First-principles data

PdO2F in C2221 (+1.5% biaxial strain in the (010) plane) was studied in HSE, where its DOS within ~0.2 eV of EF equals 0.346 states/eV per atom.